Simulation summary

CuAu-I ordered In0.5Ga0.5As [P-4m2, tetragonal], Ga-site Hg (Hg_Ga), In and Ga in alternate (001) planes (the real alloy is mostly random), charge -1, atom: Ga with 4 As at 2.42 to 2.49 Å, 4.2 Å from the defect
functional: HSE06 ΔSCF on r2SCAN geometries
remark: such values missed their lab check, which had only other elements; one k-point can split like atoms by about 0.3 eV
EB(Ga 2p) − EB(Ga 2p, perfect crystal): -0.29 eV

amorphous InGaZnO_x (In/Ga/Zn molar ratio 3/2/1), Ga atom (neighbours O at 1.83, 1.85, 1.87 and 1.90 Å; nearest metal In at 3.11 Å; 2.25 Å from the defect) at interstitial H (charge +1; as a hydroxyl; nearest metals Ga at 2.2 Å, Ga at 2.4 Å, Zn at 2.5 Å, In at 3.0 Å and In at 3.0 Å)
functional: HSE06 ΔSCF on r2SCAN geometries
remark: not checked against measurements; a learned potential made the glass; without the cell's charged background, about 0.2 eV higher per unit of positive charge
Ga 2p core-level binding energy shift relative to the Ga average in the defect-free film: 0.68 eV

amorphous In-Ga-Zn oxide (In:Ga:Zn = 2:1:3), Ga atom (with a share of the trapped electrons; neighbours O at 1.91, 1.92 and 1.99 Å; nearest metal Zn at 2.59 Å; 1.39 Å from the defect) at an O vacancy (charge 0; the missing O was bonded to 1 Ga and 2 Zn; nearest metals Ga at 1.4 Å, Zn at 1.5 Å, Zn at 2.1 Å, Zn at 3.1 Å and In at 3.5 Å)
functional: r2SCAN ΔSCF
remark: not checked against measurements; a learned potential made the glass
Ga 2p core-level binding energy shift relative to the Ga average in the defect-free film: -0.37 eV

a-InGaO (In:Ga = 1:5), Ga atom (neighbours O at 1.85, 1.86, 1.89, 1.91 and 2.05 Å; nearest metal Ga at 2.79 Å; 2.59 Å from the defect) at interstitial H (charge +1; as a hydroxyl; nearest metals Ga at 2.3 Å, Ga at 2.6 Å, Ga at 2.8 Å, Ga at 2.8 Å and Ga at 2.8 Å)
functional: r2SCAN ΔSCF
remark: not checked against measurements; a learned potential made the glass; without the cell's charged background, about 0.2 eV higher per unit of positive charge
Ga 2p core-level binding energy shift relative to the Ga average in the defect-free film: 0.31 eV

amorphous In-Ga-Zn oxide (In:Ga:Zn = 2:3:1), Ga atom (neighbours O at 1.82, 1.89 and 1.91 Å; H at 1.57 Å; nearest metal In at 2.96 Å; 1.57 Å from the defect) at an O vacancy holding one H (charge -1; as H on metal; the missing O was bonded to 2 In, 1 Ga and 1 Zn; nearest metals In at 2.1 Å, Zn at 2.1 Å, Ga at 2.3 Å, In at 2.9 Å and Ga at 3.4 Å)
functional: LAK ΔSCF on r2SCAN geometries
remark: not checked against measurements; a learned potential made the glass; it may ionize in a larger cell; metals trap two of the electrons, and in HSE06 such forms are almost never as stable as charge +1; without the cell's charged background, about 0.2 eV higher per unit of positive charge
Ga 2p core-level binding energy shift relative to the Ga average in the defect-free film: -0.35 eV

amorphous InGaZnO4 (cooled at 3 K/ps), Ga atom (with a share of the trapped electrons; neighbours O at 1.84, 1.96 and 1.97 Å; nearest metal Zn at 2.44 Å; 1.64 Å from the defect) at an O vacancy holding one H (charge -1; as H on metal; the missing O was bonded to 2 Ga and 2 Zn; nearest metals Ga at 1.6 Å, Zn at 1.7 Å, Zn at 2.0 Å, Ga at 2.5 Å and Zn at 3.4 Å)
functional: r2SCAN ΔSCF
remark: not checked against measurements; a learned potential made the glass; it may ionize in a larger cell; metals trap two of the electrons, and in HSE06 such forms are almost never as stable as charge +1; without the cell's charged background, about 0.2 eV higher per unit of positive charge
Ga 2p core-level binding energy shift relative to the Ga average in the defect-free film: -0.75 eV

amorphous In3GaZn2O8 capped with amorphous Al2O3, Ga atom (bonded to 4 O at 1.85 to 1.92 Å; 2.8 Å from the defect's centre; 1.2 Å into the amorphous In3GaZn2O8 from the interface) at an O vacancy with added H (charge +1; 0.8 Å into the amorphous In3GaZn2O8 from the interface) in a stack
functional: PBEsol ΔSCF on HSE06 geometries
remark: atoms' shifts narrowly missed their lab check; one small model of the interface
Ga 2p core-level shift relative to the same atom in the defect-free structure: 0.38 eV
Ga 2p binding-energy shift excluding final-state screening, vs. the same atom with no defect: 0.50 eV
final-state contribution to the Ga 2p core-level shift relative to the same atom without the defect: -0.12 eV

a-GaZnO (Ga:Zn = 5:1), Ga atom (neighbours O at 1.80, 1.86 and 1.94 Å; H at 1.55 Å; nearest metal Ga at 2.84 Å; 1.55 Å from the defect) at interstitial H (charge -1; as H on metal; nearest metals Ga at 1.5 Å, Zn at 2.1 Å, Ga at 2.5 Å, Ga at 2.8 Å and Ga at 2.9 Å)
functional: LAK ΔSCF on r2SCAN geometries
remark: not checked against measurements; a learned potential made the glass; usually not the lowest form at this charge; without the cell's charged background, about 0.2 eV higher per unit of positive charge
Ga 2p core-level binding energy shift relative to the Ga average in the defect-free film: -0.32 eV

a-GaZnO (Ga:Zn = 1:5), Ga atom (with a share of the trapped electrons; neighbours O at 1.91, 1.93 and 1.94 Å; nearest metal Zn at 2.54 Å; 1.44 Å from the defect) at an O vacancy with one H 2.1 Å away (charge -1; as H on metal; the missing O was bonded to 1 Ga and 2 Zn; the metals nearest to the vacant site are Ga at 1.4 Å, Zn at 1.7 Å, Zn at 1.7 Å, Zn at 2.9 Å and Ga at 3.2 Å)
functional: HSE06 ΔSCF on r2SCAN geometries
remark: not checked against measurements; a learned potential made the glass; metals trap two of the electrons, and in HSE06 such forms are almost never as stable as charge +1; without the cell's charged background, about 0.2 eV higher per unit of positive charge
Ga 2p core-level binding energy shift relative to the Ga average in the defect-free film: -0.40 eV

a-InGaO (In:Ga = 2:1), Ga atom (neighbours O at 1.83, 1.83, 1.87 and 1.94 Å; nearest metal In at 3.20 Å), pristine, quenched model 7
functional: LAK ΔSCF on r2SCAN geometries
remark: not checked against measurements; a learned potential made the glass
Ga 2p core-level binding energy shift relative to the Ga average in the defect-free film: 0.06 eV

amorphous In-Ga-Zn oxide (In:Ga:Zn = 1:1:2), Ga atom (neighbours O at 1.83, 1.84 and 1.85 Å; H at 1.62 Å; nearest metal Ga at 3.08 Å; 1.62 Å from the defect) at an O vacancy with one H 3.1 Å away (charge -1; as H on metal; the missing O was bonded to 2 Ga and 1 Zn; the metals nearest to the vacant site are In at 1.8 Å, Zn at 2.1 Å, Ga at 2.7 Å, In at 3.0 Å and Ga at 3.1 Å)
functional: r2SCAN ΔSCF
remark: not checked against measurements; a learned potential made the glass; it may ionize in a larger cell; metals trap two of the electrons, and in HSE06 such forms are almost never as stable as charge +1; without the cell's charged background, about 0.2 eV higher per unit of positive charge
Ga 2p core-level binding energy shift relative to the Ga average in the defect-free film: -0.18 eV

SiO2/GaN (polar faces), Ga atom (bonded to 1 F at 1.76 Å and 3 N at 1.91 to 1.94 Å; bonded to the added F; 0.9 Å into the GaN from the interface at the Ga face (0001) of GaN) at a Ga dangling bond (backed by three N) with added F (charge 0; at the interface at the Ga face (0001) of GaN) in a stack
functional: PBEsol ΔSCF on HSE06 geometries
remark: atoms' shifts narrowly missed their lab check; one small model of the interface
Ga 2p XPS chemical shift relative to the average binding energy inside defect-free GaN: -0.28 eV
initial-state component of the Ga 2p binding-energy shift, referenced to the average peak position inside the pristine GaN: -0.67 eV
final-state shift ΔE_fin(Ga 2p) relative to the defect-free GaN interior mean: 0.39 eV